First-principles data

ScSbSeTe₂ (C2/m), neutral antisite Te on the Se sublattice (next to 6 Sb), calculated in a cell of 30 atoms / r2SCAN-L / density of states within about 0.4 eV of the Fermi energy: 0.208 states/eV per atom
Y₂AgZn₄Al₃ (P4̄m2) / MS-B86bl (remark: doubtful) / density of states within about 0.4 eV of the Fermi energy: 0.375 states/eV per atom
Mg₃HfAu₄ (P4/mmm), Cd substitutional on Mg (site 1 of 2), sublattice concentration 1/12 / optB88-vdW / density of states within about 0.4 eV of the Fermi energy: 0.469 states/eV per atom
BaMgAl₂Si (Imm2), neutral Ba vacancy, calculated in a cell of 25 atoms / r2SCAN+D3(BJ)-ATM / density of states within about 0.4 eV of the Fermi energy: 0.268 states/eV per atom
Nb₃Zn (Pm3̄n), neutral Zn vacancy, calculated in a cell of 32 atoms / DFT-r2SCAN / density of states within about 0.4 eV of the Fermi energy: 1.192 states/eV per atom
CdI2-type ZrTe₂ / r2SCAN+rVV10 / density of states within about 0.4 eV of the Fermi energy: 0.239 states/eV per atom
Ba₂Mg₃AlGe₄ (P4̄m2), neutral Ba vacancy, calculated in a cell of 30 atoms / DFT-r2SCAN / density of states within about 0.4 eV of the Fermi energy: 0.190 states/eV per atom
Ba₂AuSi (R3m), neutral Ba vacancy (site 2 of 2), calculated in a cell of 28 atoms / DFT-r2SCAN / density of states within about 0.4 eV of the Fermi energy: 0.612 states/eV per atom
HfIr₂Zn (Fm3̄m), neutral Ir vacancy, calculated in a cell of 32 atoms / DFT-HSE06 / density of states within about 0.4 eV of the Fermi energy: 0.190 states/eV per atom
BaMg2AuSi (I4mm) / DFT-PBEsol / density of states within about 0.4 eV of the Fermi energy: 0.425 states/eV per atom
Sc₃HfAl₈ (P3m1), neutral C at an interstitial site, calculated in a cell of 36 atoms / DFT-PBEsol / density of states within about 0.4 eV of the Fermi energy: 0.485 states/eV per atom
Sc₂Zr₂BiAs (I4mm), Pb substitutional on Bi, sublattice concentration 1/5 / HSE03 / density of states within about 0.4 eV of the Fermi energy: 0.774 states/eV per atom